DFT results

Q: What does HISS give for interstitial O near the interface of amorphous HfO2 on amorphous In3GaZn2O8 (1.0 Å into the amorphous HfO2 from interface 1, bonded to 2 Hf + 1 O + 1 Zn at charge +2, bonded to 1 Hf + 1 In + 1 Zn at charge -2) (remark: one site in one model; the same calculation in HSE06 missed its lab check)?
A: The +1/0 trap level above the valence band edge of amorphous In3GaZn2O8 is 1.57 eV and the 0/-2 trap level above the valence band edge of amorphous In3GaZn2O8 is 2.11 eV.